Task: estimate the revTPSS result for tetragonal Co$_{3}$NiSi$_{8}$ (space group I4/mmm).
Answer: density of states within about 0.4 eV of the Fermi level 0.253 states/eV per atom